First-principles data

Q: What does vdW-DF3-opt2 give for LiSb3O4Cl2 (space group Amm2, #38) ((100) in-plane biaxial strain of +2%)?
A: The volume per atom is 17.1 Å^3/atom.